Simulation summary

Cd7HgS7Se in R3m, +2% uniaxial strain along [0001]
functional: Stillinger-Weber (force field)
V/N: 25.5 Å³/atom

Ni6InGaN in P42/mmc, no. 131
functional: r²SCAN
DOS within ~0.4 eV of EF: 0.590 states/eV per atom
E − E(F-43m ordering): -13.13 meV/atom